Simulation summary

We ran LDA on a (001) thin film of Fe<sub>3</sub>Ni<sub>2</sub> (~13 Å slab cut parallel to the {100} planes of the tetragonal parent structure) and found that its calculated band gap is 0.00 eV.

When wurtzite CdTe (10-10) (thickness t = 16.2 Å) is calculated with PBE, the electron affinity is 4.23 eV. Measurements on CdTe (zinc blende, F-43m) find an electron affinity of 4.3 eV.

When a neutral Sn-on-Se antisite (next to 1 Sn and 2 Ti) in a sheet of Ti3SnSe8 (36-atom cell) is calculated with PBE (remark: doubtful), the work function is 5.09 eV.

When a sheet of HfZrSeS3O2 (under -2% of biaxial strain in its plane) is calculated with HSE06 (remark: doubtful), the ionization energy is 5.59 eV.

When MgZn3O4 (space group Pm-3m) is calculated with SevenNet-l3i5+D3(BJ) (machine-learned potential), the volume is 9.8 Å³ per atom.

When Hg<sub>2</sub>AsI (11-20) (space group R3m) (thickness t = 4.5 Å) is calculated with PBE, the electron affinity is 2.94 eV.

When a 2D slab of SnCuO<sub>2</sub> (space group P4mm) (2 layers thick) is calculated with PBE+D3, the density of states within about 0.2 eV of the Fermi level is 0.249 states/eV per atom.

When a 2D slab of Pb<sub>3</sub>GeI<sub>8</sub> is calculated with r²SCAN+D3(BJ), the calculated band gap is 2.63 eV.

We ran PBEsol on Cd2Bi2S4IBr (space group Cm) and found that its hole mass (harmonic mean over directions) is 1.101 m_e and its energy of mixing from CdBiS2Br and CdBiS2I in the C2/m structure is -1.109 meV/atom.

When Co<sub>2</sub>Cu<sub>3</sub> (space group Immm) is calculated with EAM (force field), the volume is 11.6 Å³ per atom.

When V<sub>Ti</sub><sup>0</sup> in MnTiSe<sub>3</sub> (space group P1) (30-atom simulation cell, with respect to the elemental phases) is calculated with PET-OMat-S (machine-learned potential) (remark: doubtful: it includes the strain energy of another functional's geometry), the formation energy is 2.06 eV.

When Fe<sub>6</sub>GaBi (space group P-6m2) is calculated with PBE, the density of states within about 0.4 eV of the Fermi level is 0.665 states/eV per atom, the spin polarisation near the Fermi level is -14.21 % and the largest spin moment on one atom is 2.377 μB.